Calculations on C substituting for B in Pd2B (space group Pnnm) (1 in 8) with r2SCAN+SOC yield a N(E) within ~0.4 eV of E_F of 0.257 states/eV per atom.